Calculated properties

Ag-Cu-Sn compound Ag5CuSn2 in P21/m, no. 11; GGA-PBEsol; shortest distance from Ag to its first shell of neighbours 2.829 Å; longest distance from Ag to its first shell of neighbours 3.056 Å
Ag-Cu-In-Sn compound Ag2CuIn3Sn2 in Pm, no. 6; GGA-PBE; shortest distance from Ag to its first shell of neighbours 2.814 Å; longest distance from Ag to its first shell of neighbours 3.284 Å
potassium yttrium silver oxide (KY2AgO4) in C2/m, no. 12; GGA-PBEsol; shortest distance from Ag to its first shell of neighbours 2.657 Å; longest distance from Ag to its first shell of neighbours 2.657 Å
KSc2AgO4 in C2/m; GGA-PBEsol; shortest distance from Ag to its first shell of neighbours 2.248 Å; longest distance from Ag to its first shell of neighbours 2.248 Å
Co-Ag-Pd compound Co2AgPd in P2/m, no. 10; GGA-PBEsol; shortest distance from Ag to its first shell of neighbours 2.646 Å; longest distance from Ag to its first shell of neighbours 2.658 Å